Computed values

Compound & System & Method & Result \\
\hline
the reactant complex of the gas-phase ligand exchange Pt(CH3)3Cp + AlCl3 → Pt(CH3)3Cl + AlCpCl2 & singlet & ωB97X-D3(BJ) & Al-C distance (bond that the reaction forms) 2.20 Å; Al-C Mayer bond order (bond that the reaction forms) 0.52 \\
gas-phase formation of AlH$_{2}$(C$_{2}$H$_{5}$) and C$_{2}$H$_{6}$ from AlH(C$_{2}$H$_{5}$)$_{2}$ and H$_{2}$ by protonolysis & - & ωB97X-D3(BJ) & Al-C distance (reacting bond in the first reactant) 1.96 Å; Al-C Mayer bond order (reacting bond in the first reactant) 1.03; Hirshfeld charge on the Al in the first reactant 0.54 e; H-H distance (reacting bond in the second reactant) 0.76 Å; H-H Mayer bond order (reacting bond in the second reactant) 1.00 \\